{"formula": "hexagonal Ti4InGaN2", "sg": "P-6m2, hexagonal", "xc": "DFT-r2SCAN", "imaginary part of the interband dielectric function at 3 eV": 13, "imaginary part of the interband dielectric function at 5 eV": 12}
{"formula": "monoclinic Mg5Ga4", "sg": "C2/m, monoclinic", "xc": "DFT-r2SCAN", "shear modulus μ [GPa]": 23.2, "Young modulus [GPa]": 60.6, "Poisson's coefficient ν": 0.31, "crystal density [g/cm³]": 3.69, "bulk modulus [GPa]": 52.4, "universal elastic anisotropy (AU)": 0.23}
{"formula": "LBO (LiB3O5)", "sg": "Pna21", "xc": "r²SCAN + spin-orbit coupling", "VB spin splitting [meV]": 0.00, "spin-splitting energy ΔE (CB) [meV]": 0.00}
{"formula": "Mn3Ir", "sg": "P63/mmc", "xc": "DFT-r2SCAN", "remark": "metallic, and in good metals electrons carry most of the heat", "K/μ": 2.45, "longitudinal acoustic velocity [km/s]": 4.47, "shear wave velocity [km/s]": 2.30, "mean sound speed [km/s]": 2.58, "characteristic Debye temperature Θ [K]": 317, "minimal lattice thermal conductivity (k_min) [W/(m K)]": 0.86}
{"formula": "orthorhombic Sc2SiSe", "sg": "Cmcm, orthorhombic", "xc": "DFT-r2SCAN", "real permittivity ε′ at 633 nm": 3.7, "imaginary part of the dielectric constant at a wavelength of 633 nm": 12}
{"formula": "Mn22FeC6", "sg": "Fm-3m", "xc": "DFT-r2SCAN", "saturation magnetization [T]": 0.069, "spin polarisation P(EF) [%]": -6}
{"formula": "tetragonal Ba2Mg4Sn3Bi", "sg": "P-4m2, tetragonal", "xc": "DFT-r2SCAN", "D(EF) with spin-orbit interaction [per eV per atom]": 0.15}
{"formula": "monoclinic K3Tb2DySe6", "sg": "C2/m, monoclinic", "xc": "r²SCAN+rVV10 shifted to the HSE06 gap", "remark": "4f levels left out", "direct-transition absorption onset at α = 1 × 10⁴ cm⁻¹ [eV]": 3.49, "calculated absorption onset energy minus bandgap [eV]": 0.80, "direct-transition absorption onset at α = 10 × 10⁴ cm⁻¹ [eV]": 3.59, "direct-transition absorption coefficient α(589 nm) [per μm]": 0.00, "theoretical maximum power conversion efficiency of a 0.5 μm thick solar cell from direct absorption [%]": 1.0}
{"formula": "tetragonal Ag7Al", "sg": "P4/mmm, tetragonal", "xc": "DFT-r2SCAN", "reflectance at 450 nm [%]": 61, "reflectance at 550 nm [%]": 90, "reflectance at 633 nm [%]": 92, "reflectance at 650 nm [%]": 92}
{"formula": "TlAg2CrF8", "sg": "P2/m", "xc": "r²SCAN+U", "energy above the convex hull [meV atom⁻¹]": 48, "crystal density [g/cm³]": 5.66, "SOC-corrected formation energy [eV/atom]": -2.043}
{"formula": "tetragonal Ti3ReRh2", "sg": "P4/mmm, tetragonal", "xc": "DFT-r2SCAN", "electronic DOS at the Fermi energy [per eV per atom]": 0.58}
{"formula": "monoclinic Sc2Pd4Zn3", "sg": "C2/m, monoclinic", "xc": "DFT-r2SCAN", "imaginary part of the interband dielectric function at 0.5 eV": 69, "imaginary part of the interband dielectric function at 0.75 eV": 52, "imaginary part of the interband dielectric function at 1 eV": 36, "imaginary part of the interband dielectric function at 1.25 eV": 31, "imaginary part of the interband dielectric function at 1.5 eV": 28, "imaginary part of the interband dielectric function at 2 eV": 16}
{"formula": "Ba2ScNpSe6", "sg": "P21/c", "xc": "r²SCAN+rVV10", "shortest Sc–Se distance [angstrom]": 2.66, "shortest Np–Se distance [angstrom]": 2.72, "shortest Ba–Se distance [angstrom]": 3.27}
{"formula": "orthorhombic Fe2Co", "sg": "Cmmm, orthorhombic", "xc": "DFT-r2SCAN", "ΔHf [eV/atom]": -0.13}
{"formula": "Mn2FeZnN", "sg": "P4/mmm", "xc": "DFT-r2SCAN", "remark": "metallic, and in good metals electrons carry most of the heat", "K/μ": 1.81, "longitudinal acoustic velocity [km/s]": 6.04, "shear wave velocity [km/s]": 3.41, "mean sound speed [km/s]": 3.79, "characteristic Debye temperature Θ [K]": 495, "minimal lattice thermal conductivity (k_min) [W/(m K)]": 1.4}
{"formula": "Ti2ON2", "sg": "P1", "xc": "DFT-r2SCAN", "hole effective mass at 13° from [101] [mₑ]": 0.76, "hole effective mass at 15° from [011] [mₑ]": 2.0, "hole effective mass at 7° from [110] [mₑ]": 5.7}
{"formula": "orthorhombic Tm3Pd4Ge4", "sg": "Immm, orthorhombic", "xc": "DFT-r2SCAN", "electronic DOS at the Fermi energy [per eV per atom]": 0.55}
{"formula": "RbPt2S3", "sg": "R-3m", "xc": "DFT-r2SCAN", "shear modulus μ [GPa]": 17.1, "Young modulus [GPa]": 44.2, "Poisson's coefficient ν": 0.30, "crystal density [g/cm³]": 6.47, "bulk modulus [GPa]": 31.5, "universal elastic anisotropy (AU)": 3.0}
{"formula": "monoclinic TiNi4Ga", "sg": "C2/m, monoclinic", "xc": "DFT-r2SCAN", "cell volume per atom [Å³ per atom]": 11.7}
{"formula": "C13H10O4S2", "sg": "P21/m", "xc": "r²SCAN+rVV10", "mean Bader atomic volume of carbon [Å³]": 9.7, "mean Bader atomic volume of hydrogen [Å³]": 6.4, "mean Bader atomic volume of oxygen [Å³]": 17.9, "mean Bader atomic volume of sulfur [Å³]": 16.2}
{"formula": "tetragonal Ba5Ca4", "sg": "I4/mmm, tetragonal", "xc": "DFT-r2SCAN", "(ρλ)_max (worst transport axis) [×10⁻¹⁶ Ω m²]": 69.0}
{"formula": "LaF3", "sg": "Pnma", "xc": "DFT-r2SCAN", "calculated band gap Eg [eV]": 7.21, "experiment": "LaF3 (P-3c1): band gap = 9.7 eV"}
{"formula": "trigonal TlSrPuCl6", "sg": "P-31c, trigonal", "xc": "r²SCAN+U", "saturation magnetization [T]": 0.19}
{"formula": "Ca6AgAu2", "sg": "Immm", "xc": "DFT-r2SCAN", "average net Bader charge per Ca atom [e]": 1.16, "average net Bader charge per Ag atom [e]": -2.24, "average net Bader charge per Au atom [e]": -2.37}